| Crystal | Space group | System | Theory | Remark | Formation enthalpy [eV] |
|---|---|---|---|---|---|
| Ca2Pt4ZnSn3 | P-4m2 | neutral Pt vacancy (site 2 of 3), 30-atom cell, from the pure elements | PBEsol | - | 0.66 |
| monoclinic Ge9C | Cm | neutral native Ge interstitial, 30-atom cell, Ge-rich | LDA | doubtful: it includes the strain energy of another functional's geometry | 1.41 |
| monoclinic Ge4SSe3 | Pc | neutral Se antisite on the S site, 32-atom cell, from the pure elements | vdW-DF-C09 | doubtful: it includes the strain energy of another functional's geometry | 0.44 |
| orthorhombic MoPt6Ni5 | Cmmm | neutral Pt antisite on the Ni site (site 3 of 3), 36-atom cell, from the pure elements | HSE06 | doubtful: it includes the strain energy of another functional's geometry | 0.19 |
| trigonal Pu2O2S | P-3m1 | neutral O-site vacancy, 30-atom cell, from the pure elements | r2SCAN | doubtful: it includes the strain energy of another functional's geometry | 5.75 |
| monoclinic InTe | C2/m | neutral In-site vacancy (site 1 of 3), 36-atom cell, In-rich | LDA | doubtful: it includes the strain energy of another functional's geometry | 2.53 |
| tetragonal Ta3V4Sn | P4/mmm | neutral Ta-site vacancy (site 3 of 3), 32-atom cell, from the pure elements | LDA | doubtful: it includes the strain energy of another functional's geometry | 3.71 |
| monoclinic Cs2Al2P2S | C2/m | neutral S-site vacancy, 35-atom cell, from the pure elements | SevenNet-0 (machine-learned potential) | - | 2.71 |